First-principles data

According to GGA-PBEsol, LiCu₆Ge in P6̄m2, No. 187 (on the lattice of PdCu6Ge) has an electronic DOS in a window of about ±0.2 eV centered on the Fermi energy of 0.296 states/eV per atom.